Simulation summary

compound  case  method  remark  log10 of the forward rate constant from the adsorbed state (s⁻¹) at 250 °C
amorphous SiO2 surface with an OH density of 4.1 nm⁻²  reaction Ru(chd)(CO)3 → Ru(chd)(CO)2* + CO (Ru(chd)(CO)3 = tricarbonyl(1,3-cyclohexadiene)ruthenium) at a full inhibitor layer of bis(dimethylamino)dimethylsilane (bound by SiMe2(NMe2)2 + H* → SiC4H12N* + C2H7N; 2.1 per nm²), supercell area 1.45 nm², p_gas = 10 Pa  transition-state theory on HSE06-D3(BJ)//r²SCAN+rVV10  not checked against measurements; one patch of a glass that a learned potential made; the slab has a lower form; with estimated vibrations  -8.9